First-principles data

Compound & System & Theory & Remark & Transition-state Bader charge of the reacting Al atom [e] & Transition-state Bader charge of the reacting S atom [e] & Transition-state Bader charge of the reacting Mo atom [e] & Transition-state Bader charge of the reacting Cl atom [e] \\
\hline
amorphous Al$_{2}$O$_{3}$ with 7.2 OH/nm² & reaction [CH3S]* + MoO2Cl2 → Cl* + [CH3S]MoO2Cl at a full inhibitor layer of methanethiol (bound by MeSH + OH* → CH3S* + H2O; 4.5 per nm²), less one molecule per cell,, surface cell area 1.11 nm² & r²SCAN+rVV10 & one patch of a glass that a learned potential made; the slab has a lower form & 2.55 & -0.64 & 2.41 & -0.67 \\